Calculated properties

Nb2W2SSe7 (Pm); DFT-PBEsol (remark: doubtful); D(E) averaged from about 0.4 eV below to about 0.4 eV above EF 0.373 states/eV per atom
ZnRh2O4 (Fd-3m), neutral Rh-on-Zn antisite, 56-atom cell; DFT-PBE; mean radial displacement of the defect's first coordination shell (positive outward) 0.079 Å; maximum host-atom displacement 0.079 Å
(001) Na4IrO4 surface (I4/m), t_film = 4.7 Å; SevenNet-l3i5 (machine-learned potential); surface energy σ 0.45 J/m²
(11-20) LaY surface (P-6m2), t_film = 5.3 Å; DFT (LDA); D(E) averaged from about 0.2 eV below to about 0.2 eV above EF 1.949 states/eV per atom
(010) Ga2AlP2As surface (Cm), t_film = 7.8 Å; PBE0@PBE; valence band maximum below the vacuum level 6.16 eV
GaAlSb2 (Pmc21); DFT-PBEsol; hole conductivity effective mass (directional harmonic mean) 0.116 m₀; GH 29.51 GPa; Hill Young's modulus EH 74.68 GPa; Poisson's ratio (Voigt–Reuss–Hill average) 0.265; empirical Vickers hardness estimate 4.456 GPa; vs observed: Al0.5Ga0.5Sb (alloy, F-43m): Knoop hardness = 335 kgf/mm² (polycrystal)
(010) KCdCl3 surface (Pnma), t_film = 6.1 Å; DFT-PBE; valence band maximum below the vacuum level 7.22 eV
fluorite-type PtAl2 (Fm-3m), (110) surface, 16.8 Å film; DFT-PBEsol; D(E) averaged from about 0.2 eV below to about 0.2 eV above EF 0.457 states/eV per atom
TaMoN2 (P-6); rVV10; calculated energy band gap 0.00 eV
Ga2Al2SiO8 (C2/m); DFT-PBEsol; atomic volume 10.2 Å^3/atom
(11-20) TaNbC2 surface (P-6m2), t_film = 7.4 Å; DFT-PBEsol; average nearest-neighbor distance ⟨dNN⟩ 2.072 Å; slab thickness between the outermost nuclei 5.977 Å; minimum nearest-neighbour distance 2.014 Å
(11-20) 2H-LiNbS2 surface (P63/mmc), t_film = 8.3 Å; DFT-HSE06; calculated energy band gap 0.65 eV
rutile IrO2; DFT-r2SCAN; D(E) averaged from about 0.4 eV below to about 0.4 eV above EF 0.489 states/eV per atom
(100) TiGeSi surface (Fdd2), t_film = 6.1 Å; DFT-PBE; E_vac − EF 4.00 eV
SrCaO2 (R-3m); DFT-r2SCAN; cell parameter a 3.526 Å; unit cell dimension c 17.33 Å
Hf3TiN4 (Pm-3m), Nb_Ti, on 1 of 4 sublattice sites; LAK (remark: doubtful: it includes the strain energy of another functional's geometry); ΔE_sub 1.36 eV
TeSe (P2); PET-OMat-S+D3(BJ) (machine-learned potential); atomic volume 28.6 Å^3/atom
GeSi4C (P3m1), Al_Ge, on 1 of 4 sublattice sites; DFT-r2SCAN; cell parameter a 3.598 Å; unit cell dimension c 9.155 Å; mean separation between the doped site and its nearest neighbour (NN) 1.974 Å; volume change per atom -0.599 %
Mg2Pt3O8 (R-3m); DFT-PBEsol; Debye temperature ΘD from the average sound velocity 336.1 K
InGaP2 (Pmn21), (100) surface, 6.0 Å film; HSE06@PBE; conduction band minimum below the vacuum level 4.17 eV
alpha-CaF2; r2SCAN0+D4; calculated maximum gap around the Fermi energy 10.60 eV; calculated energy separation between the highest filled and lowest empty states 10.60 eV; vs observed: band gap = 11.6 eV (band edge from absorption shoulder above the 11.2 eV exciton peak, VUV optical spectroscopy)
(010) GeSiN2O surface (Cm), t_film = 9.0 Å; PBE+D3 (remark: doubtful: it includes the strain energy of another functional's geometry); surface energy σ 1.92 J/m²
tetragonal GeAs, V_As[0], supercell of 32 atoms, under arsenic-rich conditions; vdW-DF-cx (remark: doubtful: it includes the strain energy of another functional's geometry); E_f 1.08 eV
ScTaB2 (Pmn21); DFT-PBEsol; atomic volume 11.8 Å^3/atom
(11-20) Si3Ge2Sn surface (P3m1), 6.0 Å film with H-terminated surfaces; DFT-HSE06; valence band maximum below the vacuum level 5.17 eV
HfZr3Nb2N6 (P-6m2); DFT-r2SCAN; D(E) averaged from about 0.4 eV below to about 0.4 eV above EF 0.338 states/eV per atom
LaZn2Pt3 (Cmmm); DFT-PBEsol; crystallographic density Dx 13.35 g/cm3; average nearest-neighbor distance ⟨dNN⟩ 2.692 Å; cell parameter a 5.248 Å; unit-cell parameter b 9.373 Å; unit cell dimension c 4.323 Å; mean interatomic distance between zinc and its 6 nearest neighbouring atoms 2.618 Å
Si9Ge3N16 (P1), V_N[0] (site 6 of 16), relative to the pure elements, supercell of 28 atoms; revTPSS (remark: doubtful: it includes the strain energy of another functional's geometry); E_f 3.89 eV
(101) Bi2O2Te surface (I4/mmm), t_film = 11.3 Å; PBE+D3(BJ); conduction band minimum below the vacuum level 3.49 eV
GeSiO4 (Cmmm), Bi_Ge, on 1 of 4 sublattice sites; DFT-r2SCAN (remark: doubtful); total spin moment per cell 0.500 Bohr magnetons; largest local spin magnetic moment μ_spin 0.125 Bohr magnetons
(100) In5P4Sb surface (I-4m2), t_film = 6.4 Å; optB88-vdW; valence band maximum below the vacuum level 4.78 eV
(0001) LiHg3 surface (P63/mmc), t_film = 9.6 Å; LDA (VWN) (remark: doubtful: it includes the strain energy of another functional's geometry); surface energy σ 0.68 J/m²